Calculations on a Zn atom (bonded to 4 O; 3.71 Å from the defect) at an O vacancy (charge 0; the missing O was bonded to 1 Ga and 3 Zn; nearest metals Zn at 1.5 Å, Zn at 1.6 Å, Zn at 1.6 Å, Ga at 2.6 Å and Zn at 3.2 Å) in a-GaZnO (Ga:Zn = 1:5) with DFT-r2SCAN (remark: such values missed their lab check; a learned potential made the glass) yield a QCC C_Q for Zn-67 of -9.6 MHz and an EFG asymmetry parameter η of 0.37.
Calculations on a Zn atom (with a share of the trapped electrons; neighbours O at 1.96 and 1.96 Å; nearest metal Zn at 2.37 Å; 4.57 Å from the defect) at interstitial H (charge -1; as a hydroxyl; nearest metals Zn at 2.4 Å, Zn at 2.4 Å, Ga at 2.5 Å, Zn at 2.9 Å and Zn at 3.1 Å) in a-GaZnO (Ga:Zn = 1:2) with LAK on r2SCAN geometries (remark: such values missed their lab check; a learned potential made the glass; metals trap two of the electrons, and in HSE06 such forms are almost never as stable as charge +1; includes a lasting rearrangement of the glass) yield a QCC C_Q for Zn-67 of 44.4 MHz and an EFG asymmetry parameter η of 0.44.